HSE06 predicts that a (010) slab of Ag₃CaGa₃ in P2₁/m (d_slab = 6.5 Å) has a near-Fermi-level density of states (DOS, window half-width ≈ 0.2 eV) of 0.302 states/eV per atom.

rVV10 predicts that a sheet of Sb2STe2 in Pm (1 layer) has a calculated lowest direct bandgap of 0.982 eV.